Simulation summary

With DD-PBE0 on HSE06 geometries, we obtain for interstitial Pt in alpha-Al2O3 (space group R-3c) (charge -1, spin 1/2, about C1 symmetry, nucleus: Al with 5 O at 1.84 to 1.94 Å, 2.29 Å from the atom with the most spin) (remark: this charge is never the stable one; the isotropic part lacks core polarization) a ²⁷Al isotropic hyperfine coupling constant of 182 MHz and a b(²⁷Al) = (A_∥ − A_iso)/2 of 10.1 MHz.
With HSE06, we obtain for Mg on Al's site next to a vacancy of Al in wurtzite AlN (space group P63mc) (charge -1, spin 3/2, about Cs symmetry, nucleus: Al with 4 N at 1.86 to 1.89 Å, 5.01 Å from the atom with the most spin, mean of 2 alike) (remark: the isotropic part lacks core polarization) a ²⁷Al isotropic hyperfine coupling constant of -9.18 MHz and a b(²⁷Al) = (A_∥ − A_iso)/2 of 0.36 MHz.